We ran rev-vdW-DF2 on bond cleavage in Ta(NH)F$_3$* yielding TaNF$_3$* + H* on ε-TaN(10-11) terminated by N atoms and found that its N-H separation at the saddle point for the dissociating bond is 1.40 angstrom, its imaginary frequency of the transition state (magnitude, rigid slab) is 1344 1/cm, its total net Bader charge of the adsorbed species in the TS geometry is -0.99 e and its ΔZPE‡ (forward) is -0.18 eV.